Calculated properties

## Mg8Au2Cu4AlGa (space group P2/m)
DFT (PBEsol) results
remark: doubtful: the cell and its end members may not have kept one structure
Mg4AuCu2Ga–Mg4AuCu2Al mixing energy (R-3m endmembers as reference): -0.287 meV/atom